First-principles data

We ran HSE06 hybrid DFT on tetragonal AlCuMo (#129) (remark: doubtful: it includes the strain energy of another functional's geometry) and found that its formation energy per atom is -0.19 eV per atom.
When Ga5PN2Sb2 (R3m) is calculated with PET-OMAD-S (machine-learned potential), the formation energy per atom is 0.04 eV per atom.
We ran r2SCAN meta-GGA on monoclinic S₅Sc₈Se₇ (#5) and found that its formation energy per atom is -2.08 eV per atom.
When orthorhombic MgSTe₃Zn₃ (#38) is calculated with optPBE-vdW, the formation energy per atom is -0.62 eV per atom.
We ran WC on rhombohedral AgCu (#166) (remark: doubtful: it includes the strain energy of another functional's geometry) and found that its formation energy per atom is 0.15 eV per atom.
We ran TPSS on TaNbPd2 (P4/mmm) and found that its formation energy per atom is -0.30 eV per atom.
We ran r²SCAN+rVV10 on orthorhombic Al₂BGaSb₄ (#25) and found that its formation energy per atom is 0.02 eV per atom.
We ran SCAN on monoclinic Ge₂MoSi₂W (#8) (remark: doubtful: it includes the strain energy of another functional's geometry) and found that its formation energy per atom is -0.21 eV per atom.
When rhombohedral Pt₅Zn₃ (#166) is calculated with r2SCAN meta-GGA, the formation energy per atom is -0.43 eV per atom.
When trigonal N₂Ta₃Ti (#156) is calculated with DFT (PBEsol), the formation energy per atom is -1.10 eV per atom.
We ran HSE06 hybrid DFT on Ca2Mg2AsSe2Cl (Imm2) and found that its formation energy per atom is -1.60 eV per atom.
We ran PET-OMat-S (machine-learned potential) on hexagonal BiTe₂Ti (#187) and found that its formation energy per atom is -0.42 eV per atom.
We ran DFT (PBEsol) on cubic Ca₃O₅Si (#215) (remark: doubtful: two programs disagree under PBEsol) and found that its formation energy per atom is -3.06 eV per atom. In experiments on Ca3O5Si (hatrurite, R3m), the formation enthalpy is -700.6 kcal/mol, or -3.376 eV/atom.
We ran r2SCAN meta-GGA on Ni5InTe (P4/mmm) and found that its formation energy per atom is -0.02 eV per atom.
When orthorhombic AlAsGa₆Sb₆ (#44) is calculated with DFT-LDA (remark: doubtful: it includes the strain energy of another functional's geometry), the formation energy per atom is -0.14 eV per atom.
We ran HSE06 hybrid DFT on orthorhombic AlAs₃Ga₃N (#25) (remark: doubtful: it includes the strain energy of another functional's geometry) and found that its formation energy per atom is -0.41 eV per atom.
We ran r2SCAN meta-GGA on monoclinic La₂Na₂S₃Se (#8) and found that its formation energy per atom is -2.12 eV per atom.
When tetragonal As₂Ir₂Sr (#139) is calculated with SCAN, the formation energy per atom is -0.72 eV per atom.
When LaRuC2 (Cmcm) is calculated with r2SCAN meta-GGA, the formation energy per atom is -0.33 eV per atom.
We ran MACE-MPA-0+D3(BJ) (machine-learned potential) on orthorhombic BiInS₃ (#36) and found that its formation energy per atom is -0.55 eV per atom.
When orthorhombic Mo₅Ta₄W₃ (#44) is calculated with DFT (PBEsol), the formation energy per atom is -0.12 eV per atom.
When cubic Ir₇Sn (#225) is calculated with DFT (PBEsol), the formation energy per atom is 0.03 eV per atom.
When orthorhombic HgO₆V₂ (#38) is calculated with DFT-LDA (remark: doubtful: it includes the strain energy of another functional's geometry), the formation energy per atom is -2.04 eV per atom.
When hexagonal Al₂GaPdSr₂ (#187) is calculated with HSE06 hybrid DFT, the formation energy per atom is -0.51 eV per atom.